Relaxed structures from a DFT study of adsorbed atomic Cl on the (110) surface of RuAl (Pm-3m); unreconstructed, with the step along [1-11], on the vicinal (5 4 -1) surface with terraces 10.9 Å wide, one Cl per 10.3 Å of step

They can include metastable forms, forms that only their symmetry keeps from distorting, and reference structures, such as a clean host or a free molecule. Many lattices were held, and may come from another functional.

A slab (46 Al, 1 Cl and 46 Ru atoms), relaxed in PBEsol with the first 44 atoms held:
93
Lattice="10.3147 0 0 0 11.1412 0 0 0 24.1" pbc="T T F"
Al 0.86 7.162 5.496
Ru 3.438 7.162 5.496
Al 6.017 7.162 5.496
Ru 8.596 7.162 5.496
Ru 1.719 9.55 5.955
Al 4.298 9.55 5.955
Ru 6.876 9.55 5.955
Al 9.455 9.55 5.955
Ru 0 0.796 6.415
Al 2.579 0.796 6.415
Ru 5.157 0.796 6.415
Al 7.736 0.796 6.415
Al 0.86 3.183 6.874
Ru 3.438 3.183 6.874
Al 6.017 3.183 6.874
Ru 8.596 3.183 6.874
Ru 1.719 5.571 7.334
Al 4.298 5.571 7.334
Ru 6.876 5.571 7.334
Al 9.455 5.571 7.334
Ru 0 7.958 7.793
Al 2.579 7.958 7.793
Ru 5.157 7.958 7.793
Al 7.736 7.958 7.793
Al 0.86 10.345 8.253
Ru 3.438 10.345 8.253
Al 6.017 10.345 8.253
Ru 8.596 10.345 8.253
Ru 1.719 1.592 8.712
Al 4.298 1.592 8.712
Ru 6.876 1.592 8.712
Al 9.455 1.592 8.712
Ru 0 3.979 9.172
Al 2.579 3.979 9.172
Ru 5.157 3.979 9.172
Al 7.736 3.979 9.172
Al 0.86 6.366 9.631
Ru 3.438 6.366 9.631
Al 6.017 6.366 9.631
Ru 8.596 6.366 9.631
Ru 1.719 8.754 10.091
Al 4.298 8.754 10.091
Ru 6.876 8.754 10.091
Al 9.455 8.754 10.091
Al 2.574 11.133 10.538
Ru 5.15 11.136 10.539
Al 7.735 11.131 10.535
Ru 10.31 11.131 10.542
Al 0.858 2.375 10.98
Ru 3.427 2.377 10.999
Al 6.011 2.373 10.973
Ru 8.59 2.378 10.981
Ru 1.693 4.772 11.461
Al 4.263 4.778 11.482
Ru 6.843 4.775 11.458
Al 9.416 4.782 11.484
Al 2.549 7.162 11.944
Ru 5.127 7.152 11.905
Al 7.717 7.153 11.917
Ru 10.283 7.162 11.924
Al 0.845 9.521 12.399
Ru 3.407 9.535 12.374
Al 5.995 9.532 12.372
Ru 8.573 9.543 12.383
Ru 1.685 0.773 12.813
Al 4.267 0.769 12.836
Ru 6.851 0.773 12.8
Al 9.431 0.782 12.827
Al 7.74 3.145 13.205
Ru 0 3.165 13.242
Ru 5.164 3.158 13.231
Al 2.579 3.15 13.265
Al 0.733 5.569 13.708
Ru 3.373 5.565 13.805
Al 5.92 5.592 13.77
Ru 8.455 5.576 13.876
Al 4.33 7.959 14.181
Ru 6.903 7.965 14.188
Al 9.477 7.952 14.234
Ru 1.762 7.908 14.305
Ru 5.16 10.322 14.646
Ru 0.002 10.377 14.65
Al 2.574 10.329 14.674
Al 7.738 10.36 14.674
Al 5.969 1.542 15.083
Al 0.844 1.633 15.114
Ru 3.405 1.591 15.096
Ru 8.562 1.634 15.086
Ru 6.992 3.896 15.419
Al 4.398 3.873 15.485
Al 9.567 3.951 15.5
Ru 1.812 4.074 15.487
Cl 1.595 6.387 16.21

A slab (46 Al, 1 Cl and 46 Ru atoms), relaxed in PBEsol with the first 44 atoms held:
93
Lattice="10.3147 0 0 0 11.1412 0 0 0 24.1" pbc="T T F"
Al 0.86 7.162 5.496
Ru 3.438 7.162 5.496
Al 6.017 7.162 5.496
Ru 8.596 7.162 5.496
Ru 1.719 9.55 5.955
Al 4.298 9.55 5.955
Ru 6.876 9.55 5.955
Al 9.455 9.55 5.955
Ru 0 0.796 6.415
Al 2.579 0.796 6.415
Ru 5.157 0.796 6.415
Al 7.736 0.796 6.415
Al 0.86 3.183 6.874
Ru 3.438 3.183 6.874
Al 6.017 3.183 6.874
Ru 8.596 3.183 6.874
Ru 1.719 5.571 7.334
Al 4.298 5.571 7.334
Ru 6.876 5.571 7.334
Al 9.455 5.571 7.334
Ru 0 7.958 7.793
Al 2.579 7.958 7.793
Ru 5.157 7.958 7.793
Al 7.736 7.958 7.793
Al 0.86 10.345 8.253
Ru 3.438 10.345 8.253
Al 6.017 10.345 8.253
Ru 8.596 10.345 8.253
Ru 1.719 1.592 8.712
Al 4.298 1.592 8.712
Ru 6.876 1.592 8.712
Al 9.455 1.592 8.712
Ru 0 3.979 9.172
Al 2.579 3.979 9.172
Ru 5.157 3.979 9.172
Al 7.736 3.979 9.172
Al 0.86 6.366 9.631
Ru 3.438 6.366 9.631
Al 6.017 6.366 9.631
Ru 8.596 6.366 9.631
Ru 1.719 8.754 10.091
Al 4.298 8.754 10.091
Ru 6.876 8.754 10.091
Al 9.455 8.754 10.091
Al 2.574 11.133 10.532
Ru 5.15 11.137 10.539
Al 7.734 11.132 10.532
Ru 10.308 11.137 10.54
Al 0.851 2.384 10.994
Ru 3.439 2.374 10.968
Al 6.014 2.381 10.983
Ru 8.596 2.378 10.975
Ru 1.673 4.783 11.461
Al 4.253 4.782 11.493
Ru 6.834 4.786 11.458
Al 9.411 4.781 11.504
Al 2.562 7.139 11.935
Al 7.72 7.145 11.929
Ru 5.125 7.157 11.926
Ru 10.285 7.16 11.914
Al 0.828 9.535 12.374
Ru 3.403 9.544 12.373
Al 5.982 9.535 12.371
Ru 8.563 9.54 12.376
Ru 1.689 0.771 12.802
Al 4.271 0.779 12.83
Ru 6.849 0.769 12.798
Al 9.431 0.784 12.829
Al 2.578 3.131 13.147
Al 7.737 3.144 13.168
Ru 0.009 3.19 13.3
Ru 5.159 3.17 13.251
Al 0.758 5.608 13.764
Al 5.921 5.6 13.774
Ru 3.306 5.516 13.924
Ru 8.477 5.556 13.912
Al 4.29 7.928 14.229
Al 9.451 7.928 14.229
Ru 1.722 7.977 14.184
Ru 6.877 7.976 14.183
Ru 5.132 10.317 14.643
Ru 10.296 10.314 14.645
Al 2.573 10.385 14.689
Al 7.723 10.368 14.678
Al 0.781 1.528 15.074
Al 5.938 1.526 15.079
Ru 3.374 1.697 15.08
Ru 8.533 1.656 15.075
Ru 7.072 3.872 15.399
Ru 2.032 3.918 15.46
Al 4.567 3.94 15.571
Al 9.632 3.949 15.599
Cl 0.676 4.448 17.351
